We ran r2SCAN meta-GGA on BaTe3O8 [C2/c] and found that its electronic permittivity is 3.93, its ionic permittivity is 11.2, its refractive index is 1.98, its birefringence is 0.239, its reflectance below the gap is 0.109 and its electronic polarisability is 22.5 Å³ per formula unit.
We ran r2SCAN meta-GGA on Sr6CuRu2O12 [C2/m] (at 300 K) and found that its lattice thermal conductivity is 2.4 W/(m K), its isotopically pure lattice thermal conductivity is 2.4 W/(m K), its lattice thermal conductivity in 100 nm grains is 2.0 W/(m K), its lattice thermal diffusivity is 0.98 mm²/s, its isochoric heat capacity is 2.50 MJ/(m³ K) and its heat capacity weighted anharmonic linewidth percent of frequency is 3.9.
We ran r²SCAN+U on NaGdCoWO6 [P2_1] (remark: without LO-TO splitting) and found that its highest zone-center phonon frequency is 852 cm⁻¹.
When TlLuSe2 [R-3m] (calculated at 300 K) is calculated with r²SCAN+rVV10, the cubic forces at classical thermal displacements percent of harmonic is 21, the four phonon percent of heat carrying phonons scattering is 22 and the tunnelling percent of conductivity is 4.